r2SCAN+D3(BJ)-ATM gives the (110) surface of GaTaO4 (I41md) (11.6 Å film) a γ_surf of 1.37 J/m².
HSE06 hybrid DFT gives the (010) surface of Y2PtGa2 (C2/m) (4.3 Å film) (remark: doubtful: it includes the strain energy of another functional's geometry) a γ_surf of 1.48 J/m².
HISS predicts that AcHO2(100) (P21) (4.2-Å-thick slab) (remark: doubtful: it includes the strain energy of another functional's geometry) has a γ_surf of 0.51 J/m².
HSE06 hybrid DFT gives Mo8TaW2(001) (C2/m) (11.9-Å-thick slab) (remark: doubtful: it includes the strain energy of another functional's geometry) a γ_surf of 3.68 J/m².
r2SCAN meta-GGA predicts that Fe5Ni3PdPt(110) (P4mm) (3.7-Å-thick slab) (remark: doubtful: it includes the strain energy of another functional's geometry) has a γ_surf of 2.22 J/m².
DFT (PBEsol) gives AlFeO4(100) (I41md) (9.3-Å-thick slab) (remark: not the ground state) a γ_surf of 0.87 J/m².
DFT (PBEsol) predicts that C3Hf2V(110) (I4/mmm) (4.5-Å-thick slab) has a γ_surf of 1.76 J/m².
DFT (PBEsol) predicts that CuNb2O6(100) (P-1) (14.6-Å-thick slab) (remark: not the ground state) has a γ_surf of 0.76 J/m².
MACE-MPA-0 (machine-learned potential) gives the (10-10) surface of KSrBi (P63/mmc) (20.4 Å film) a γ_surf of 0.63 J/m².
PET-OMat-S (machine-learned potential) gives PdZn3(111) (Pm-3m) (6.6-Å-thick slab) a γ_surf of 0.76 J/m².
DFT (PBEsol) gives GaPt2Ti(10-10) (P63/mmc) (7.3-Å-thick slab) a γ_surf of 2.29 J/m².
HSE06 hybrid DFT gives AsLaORh(100) (P4/nmm) (4.1-Å-thick slab) (remark: doubtful: it includes the strain energy of another functional's geometry) a γ_surf of 1.00 J/m².
HISS gives Ge6MgNi6(10-11) (P6/mmm) (7.6-Å-thick slab) (remark: doubtful: it includes the strain energy of another functional's geometry) a γ_surf of 1.33 J/m².
PET-OMat-S (machine-learned potential) gives Ce2N2Se(10-11) (P-3m1) (9.1-Å-thick slab) a γ_surf of 1.06 J/m².
HSE06 hybrid DFT predicts that the (100) surface of Co2PtNi (I4/mmm) (7.2 Å film) (remark: doubtful: it includes the strain energy of another functional's geometry) has a γ_surf of 1.53 J/m².
DFT (PBEsol) predicts that Fe2NiPt(10-10) (R-3m) (4.5-Å-thick slab) has a γ_surf of 2.25 J/m².